Computed values

## monoclinic zirconium(IV) oxide, Ga_{Zr}-F_{i} complex, -2 charge state, on the oxygen site with 3 zirconium neighbors between 2.05 and 2.16 Å
r²SCAN results
remark: such values missed their lab check, which had only other elements
initial-state Zr 3d core-level binding energy shift relative to the pristine crystal for an atom 2.0 Å from the defect center: -0.15 eV
initial-state Zr 3d core-level binding energy shift relative to the pristine crystal for an atom 2.1 Å from the defect center: -0.26 eV
initial-state Zr 3d core-level binding energy shift relative to the pristine crystal for an atom 3.5 Å from the defect center: -0.06 eV
initial-state Zr 3d core-level binding energy shift relative to the pristine crystal for an atom 3.9 Å from the defect center: -0.27 eV
initial-state Zr 3d core-level binding energy shift relative to the pristine crystal for an atom 4.5 Å from the defect center: -0.50 eV